First-principles data

formula  space group  system  theory  remark  result
α-cristobalite SiO2(101) with 4.9 Q³ silanols/nm²  -  surface O atom (bonded to H and Si, and to Zr of the adsorbate; level with the adsorbate-free surface's top heavy atom) beside the adsorbed product of the step O-Zr(NEtMe)3* + NH3 → O-Zr(NH2)(NEtMe)2* + HNEtMe (earlier: Zr(NEtMe)4 binds at O-H and loses NEtMe as HNEtMe), adsorbed at a surface density of 0.61 × 10¹⁴ per cm²  r2SCAN on r2SCAN+rVV10 geometries  the product may have lower forms  Bader charge on O in the ground state -1.52 e; final-state Bader charge of O, including the core-hole charge -1.05 e
hydroxylated hexagonal La2O3(0001), with 10.0 OH per nm²  -  surface O atom (bonded to 3 La, and to W of the adsorbate; 0.7 Å below the adsorbate-free surface's top heavy atom) beside the adsorbed product of the step O-H* + WF6 → O-WF5* + HF, coverage 0.83 per nm²  r2SCAN on r2SCAN+rVV10 geometries  one of several forms of this termination; the surface is metastable, as it has a lower form; the product may have lower forms; a little less sure, as it converged slowly  final-state Bader charge of O, including the core-hole charge -0.73 e
hydroxylated monoclinic (-111) ZrO2 with surface densities of 2.3 × 10¹⁴ cm⁻² terminal OH, 2.3 × 10¹⁴ cm⁻² bridging OH and 2.3 × 10¹⁴ cm⁻² H2O  -  surface O atom (bonded to H and Zr, and to Zn of the adsorbate; level with the adsorbate-free surface's top heavy atom) beside the adsorbed product of the step O-H* + ZnEt2 → O-ZnEt* + C2H6, adsorbed at a surface density of 0.75 × 10¹⁴ per cm²  r2SCAN on r2SCAN+rVV10 geometries  the product may have lower forms  Bader charge on O in the ground state -1.30 e; final-state Bader charge of O, including the core-hole charge -0.81 e
bare wurtzite ZnO(10-10) surface  -  surface O atom (bonded to 3 Zn, and to B of the adsorbate; 0.1 Å above the adsorbate-free surface's top heavy atom) beside reacted BCl3 (split into BCl2 (on O and Zn) and Cl (on Zn)), adsorbed at a surface density of 0.75 × 10¹⁴ per cm²  r2SCAN on r2SCAN+rVV10 geometries  other products may be lower  Bader charge on O in the ground state -1.49 e; final-state Bader charge of O, including the core-hole charge -0.91 e
clean (-111) face of HfO2 in the monoclinic phase  -  surface O atom (bonded to 2 Hf, and to Ge of the adsorbate; 0.1 Å above the adsorbate-free surface's top heavy atom) beside reacted GeCl4 (split into Cl3Ge (on Hf and O) and Cl (on Hf)), adsorbed at a surface density of 0.76 × 10¹⁴ per cm²  r2SCAN on r2SCAN+rVV10 geometries  other products may be lower  Bader charge on O in the ground state -1.27 e; final-state Bader charge of O, including the core-hole charge -0.78 e
tetragonal strontium titanium oxide  I4/mcm, #140  Cr_{Ti}, net charge +2 e  r²SCAN  metastable, as the same atoms form a lower defect  O Bader charge averaged over 2 atoms located 1.7 Å from the center of the defect -1.03 e; O Bader charge averaged over 2 atoms located 1.8 Å from the center of the defect -1.08 e; O Bader charge averaged over 2 atoms located 2.1 Å from the center of the defect -1.25 e; q_Bader(Sr) for one atom 3.3 Å from the defect center 1.64 e; Sr Bader charge averaged over 5 atoms located 3.4 Å from the center of the defect 1.64 e; Sr Bader charge averaged over 2 atoms located 3.5 Å from the center of the defect 1.64 e
metal-insulator-metal stack (amorphous Al2O3, Mo(110) electrodes, O excess of 6.2 atoms/nm²)  -  O atom (bonded to 2 Al at 1.70 to 1.72 Å with an angle of 142°; 3.1 Å from the defect's centre; 2.7 Å into the amorphous Al2O3 from the electrode's outer plane) at Si on Mo's site (0.3 Å into the electrode from the electrode's outer plane) in a stack  r²SCAN  one small model of the interface; the stack has a lower, rebuilt form  Bader charge on O in the ground state -1.68 e; core-hole-induced increase in on-site electron occupation for bands within about 1 eV of EF -0.01
TiN(001)/m-ZrO2(010)/TiN(001) (+5.5 O/nm²)  -  O atom (bonded to 1 Al at 1.71 Å and 2 Zr at 1.99 to 2.74 Å; bonded to the added Al; 2.1 Å into the monoclinic ZrO2(010) from the electrode's outer plane) at Al on Ti's site (1.0 Å outside the electrode's outer plane) in a stack  r²SCAN  one small model of the interface; atoms move off their sites  Bader charge on O in the ground state -1.50 e; core-hole-induced increase in on-site electron occupation for bands within about 1 eV of EF 0.00
HfZrO4  Pc  Al on Zr's site next to Ta on Hf's site, polar orthorhombic phase, Hf and Zr in alternate (001) planes, charge 0  r²SCAN  -  q_Bader(O) for one atom 1.3 Å from the defect center -1.23 e; q_Bader(O) for one atom 1.7 Å from the defect center -1.42 e; q_Bader(O) for one atom 2.3 Å from the defect center -1.29 e; q_Bader(O) for one atom 2.5 Å from the defect center -1.42 e; net Bader charge of one oxygen atom located 2.6 Å from the center of the defect, for the lower-valued of 2 kinds of site there -1.42 e; Bader charge of one O atom 2.6 Å from the defect center (higher value of the 2 types at that distance) -1.27 e
bixbyite indium sesquioxide  -  (Hf_{In}–Mg_{In}) defect complex, 0 charge state, on two indium sites, one coordinated by 6 O at 2.13 to 2.23 Å and the other by 6 O at 2.18 Å  r²SCAN  -  O Bader charge averaged over 2 atoms located 1.4 Å from the center of the defect -1.35 e; q_Bader(O) for one atom 2.6 Å from the defect center -1.33 e; O Bader charge averaged over 3 atoms located 2.8 Å from the center of the defect -1.32 e; q_Bader(In) for one atom 2.9 Å from the defect center 1.93 e; q_Bader(O) for one atom 3.1 Å from the defect center -1.32 e; O Bader charge averaged over 2 atoms located 3.5 Å from the center of the defect -1.33 e
α-aluminium oxide  R-3c, #167  (Hf_{Al}–O_{i}) defect complex, net charge -1 e  r²SCAN  -  q_Bader(O) for one atom 1.0 Å from the defect center -1.51 e; q_Bader(O) for one atom 1.8 Å from the defect center -1.50 e; O Bader charge averaged over 2 atoms located 2.2 Å from the center of the defect -1.56 e; q_Bader(Al) for one atom 2.3 Å from the defect center 2.52 e; q_Bader(Al) for one atom 2.5 Å from the defect center 2.51 e; q_Bader(Al) for one atom 2.6 Å from the defect center 2.52 e
Si(100)-(2×1), with one OH and one H on each dimer, and every OH on the same side of the row  -  O atom (in a molecule with no bond to the surface; bonded to C; accepting 2 H bonds from O) of intact adsorbed acetone, coverage 0.85 per nm²  r2SCAN on r2SCAN+rVV10 geometries  the surface is metastable, as it has a lower form; at best metastable, as a reacted form is lower  Bader charge on O in the ground state -1.19 e